Simulation summary

With rev-vdW-DF2, we obtain for the reaction Rh(hfac)(CO)2* → Rh(hfac)(CO)* + CO* on Rh(111) precovered with 11.4 Al per nm² (1.57 nm² cell, hfac: hexafluoroacetylacetonate) (remark: the layer has a lower arrangement that the search missed; the surface itself rearranges; the search may have missed a lower arrangement of the layer) a Rh-C bond length in the transition state (breaking bond) of 2.64 Å, a rigid-slab imaginary frequency at the first-order saddle point, given as a positive number of 109 1/cm, a net Bader charge of the adsorbate at the transition state of -4.09 e and a ZPE correction to E_a,fwd of -0.03 eV.